{"formula": "C15 CaPd2", "sg": "Fd-3m", "case": "at the r2SCAN equilibrium geometry", "xc": "HSE06", "ballistic-limit conductance per cross-sectional area, current crossing the (001) plane [×10¹⁵ S/m²]": 0.321, "ballistic-limit conductance per cross-sectional area, current crossing the (110) plane [×10¹⁵ S/m²]": 0.323, "ballistic-limit conductance per cross-sectional area, current crossing the (111) plane [×10¹⁵ S/m²]": 0.326}
{"formula": "reaction between adsorbed cyclo[C(C(CH2)(CH3))CHCHC(CH2)CHCH] and adsorbed O that yields adsorbed cyclo[C(C(CH)(CH3))CHCHC(CH2)CHCH] and OH on Ru(0001)", "xc": "harmonic transition-state theory on rev-vdW-DF2", "remark": "this method missed its lab check on barriers", "log10 of the forward reaction rate per site in s⁻¹ at unit coverages and 200 °C": -2.2, "log10 of the forward reaction rate per site in s⁻¹ at unit coverages and 300 °C": 0.5, "log10 of the forward reaction rate per site in s⁻¹ at unit coverages and 400 °C": 2.4, "log10 of the backward rate constant in site⁻¹ s⁻¹ at 300 °C and unit coverages": 4.3}
{"formula": "low-density a-InGaZnO4 (ρ = 5.53 g/cm³)", "case": "In atom (bonded to 6 O; 3.96 Å from the defect) at interstitial H (charge +1; as a hydroxyl; nearest metals In at 2.6 Å, In at 2.6 Å, Zn at 2.8 Å, Ga at 3.0 Å and Ga at 3.0 Å)", "xc": "r2SCAN", "remark": "not checked against measurements; a learned potential made the glass; without the cell's charged background, about 0.2 eV higher per unit of positive charge; with the core hole its sign may differ", "In 1s XPS binding energy shift (initial-state approximation) referenced to the mean of all In sites in the defect-free film [eV]": 0.43, "initial-state ΔBE(In 1s) vs. the same atom without the defect [eV]": 0.09}
{"formula": "otherwise H-covered 4H-SiC(000-1)", "case": "reaction C2H2(g) → C2H2* (addition to dangling bonds; one C atom bonds to the bare site) at a bare C atom, a neighbouring C bears H, 0.98 nm² cell", "xc": "HSE06-D3(BJ)//r²SCAN+rVV10", "remark": "r2SCAN+rVV10 missed its lab check on barriers", "forward reaction barrier from the adsorbed state [eV]": 0.21, "ETS relative to separated reactants [eV]": -0.07, "reverse activation energy [eV]": 1.43}
{"formula": "elementary step CHCHC* → CCHC* + H* on CH3C-covered Rh(111) with 4.0 preadsorbed CH3C per nm²", "case": "1.01 nm² of surface per periodic cell", "xc": "harmonic transition-state theory on r²SCAN+rVV10//rev-vdW-DF2", "remark": "the same calculation in rev-vdW-DF2 missed its lab check on clean surfaces' barriers; the slab's lower magnetic state isn't used", "log10(k1/s⁻¹), forward step, T = 200 °C": 7.1, "log10(k1/s⁻¹), forward step, T = 300 °C": 8.2, "log10(k1/s⁻¹), forward step, T = 400 °C": 8.9, "log10 of the backward rate constant in site⁻¹ s⁻¹ at 300 °C and unit coverages": 7.3}
{"formula": "amorphous indium-zinc oxide (1:1 In:Zn)", "case": "O atom (bonded to 2 In and 2 Zn at 1.99 to 2.24 Å), defect-free, melt-quenched sample 2", "xc": "r2SCAN", "remark": "such values missed their lab check; a learned potential made the glass", "¹⁷O quadrupolar coupling constant C_Q [MHz]": -1.51, "electric field gradient asymmetry parameter": 0.52}
{"formula": "CH2CHC(O)CHCCHC adsorbed on Ni(111)", "xc": "rev-vdW-DF2", "nearest surface Ni distance from adsorbate C [Å]": 1.83, "nearest surface Ni distance from adsorbate O [Å]": 1.92, "d_max(C-C) within the adsorbate [Å]": 1.47, "d(C–O) in the adsorbate [Å]": 1.32}
{"formula": "amorphous HfO2 with an unpassivated surface", "case": "ligand transfer O* + Hacac → O-H* + acac*, which hands acac to a top Hf atom (originally bonded to 5 O), simulation cell with a 1.19 nm² cross-section parallel to the surface", "xc": "rev-vdW-DF2//r²SCAN+rVV10", "remark": "not checked against measurements; one patch of a glass that a learned potential made", "E_ads before reaction (negative = bound) [eV]": -1.64, "ΔE_rxn (separated reactants → product) [eV]": -2.72}
{"formula": "alpha-GeTe", "sg": "R3m", "case": "Ta(Ge) center", "xc": "HSE06", "remark": "a charge may not be stable; a further charge may be stable; this method missed its lab check", "q_max (stable charge states) [e]": 3}
{"formula": "amorphous Si3N4 substrate covered with NH2 at 4.3 per nm² and NH at 4.3 per nm²", "case": "etch step (*N)2SiF2 + HF(g) + H2O(g) → (*N)SiF3 + *NH + H2O(g) (HF breaking the Si-N back bond, with H2O as the proton's relay; once the site has reacted with 1 HF), 1.16 nm² slab cell, reaction at the Si with starting bonds of 1.59 and 1.61 Å to F and 1.73 and 1.75 Å to N, of which the 1.73 Å one is cleaved", "xc": "rev-vdW-DF2//r²SCAN+rVV10", "remark": "not checked against measurements; one patch of a glass that a learned potential made; one site of one small amorphous model; the surface is metastable, as it has a lower form", "co-adsorption energy of the two reactant molecules (negative if bound) [eV]": -1.07, "rxn energy (sep. reactants → sep. products, best site found) [eV]": -1.25}
{"formula": "the gas-phase dissociative electron attachment e⁻ + Ru(O2CH)2 → Ru(O2CH)⁻ + O2CH", "xc": "ωB97M-V//ωB97X-D3(BJ)", "remark": "not checked against measurements", "thermodynamic threshold energy at 0 K [eV]": 3.54}
{"formula": "amorphous mixed oxide of indium, gallium and zinc in the atomic proportions 1:1:2", "case": "O atom (bonded to 1 In and 3 Zn; 3.54 Å from the defect) at an O vacancy (charge +2; the missing O was bonded to 1 In, 1 Ga and 2 Zn; nearest metals Zn at 2.4 Å, In at 2.4 Å, Zn at 2.6 Å, Ga at 2.8 Å and Ga at 3.6 Å)", "xc": "r2SCAN", "remark": "such values missed their lab check; a learned potential made the glass; includes a lasting rearrangement of the glass", "¹⁷O quadrupolar coupling constant C_Q [MHz]": 3.34, "electric field gradient asymmetry parameter": 0.74}
{"formula": "La-doped polar orthorhombic (Pca2_1) HfO2 with La on 6.25% of cation sites, compensating vacancies on 1.56% and uncompensated vacancies on 3.12% of the O sites", "case": "no applied stress, one SQS realization with cell contents Hf30La2O61", "xc": "HSE06", "remark": "not checked against measurements", "theoretical band gap (counting any defect levels) [eV]": 1.30}
{"formula": "gas-phase reaction Zr(NMe2)3(NEtMe) → Zr(NMe2)3 + NEtMe", "xc": "a collision-limit estimate on CCSD(T)//PBE0-D3(BJ)", "remark": "not checked against measurements", "upper limit of log10 k∞ (k∞ in s⁻¹) at 200 °C": -21.5, "upper limit of log10 k∞ (k∞ in s⁻¹) at 300 °C": -14.3, "upper limit of log10 k∞ (k∞ in s⁻¹) at 400 °C": -9.3}
{"formula": "gas-phase dissociative electron attachment e⁻ + Me2C=CH2 → CH3CCH2 + CH3⁻", "case": "parent molecule: isobutene", "xc": "ωB97M-V//ωB97X-D3(BJ)", "remark": "not checked against measurements", "thermodynamic threshold energy at 0 K [eV]": 4.18}
{"formula": "MgAlSi", "sg": "Pnma", "case": "(111) single crystal, transport along [1-10], fully diffuse surface scattering (p = 0)", "xc": "r²SCAN + a Boltzmann size-effect model", "remark": "not checked against measurements; its bulk resistivity comes from a calculation that missed its lab check", "ρ_film (5 nm, 295 K) [micro-ohm cm]": 63.0, "ρ_film (10 nm, 295 K) [micro-ohm cm]": 46.4, "ρ_film (20 nm, 295 K) [micro-ohm cm]": 37.3}